Within r2SCAN, Ag2Al2SeS3 (space group C2, #5) is found to have a frequency of the most intense Raman mode of 272 cm^-1, a Raman peak area percent (strongest line) of 41, an absolute Raman scattering efficiency of the strongest line of 510 ×10⁻⁹ per cm per sr, a total Raman scattering efficiency of 1200 ×10⁻⁹ per cm per sr and an average electronic dielectric constant of 5.47. Ba4In6O13 (space group Iba2) was studied in r2SCAN, where its frequency of the most intense Raman mode equals 616 cm^-1, its Raman peak area percent (strongest line) equals 39, its absolute Raman scattering efficiency of the strongest line equals 390 ×10⁻⁹ per cm per sr, its total Raman scattering efficiency equals 1000 ×10⁻⁹ per cm per sr and its average electronic dielectric constant equals 4.34.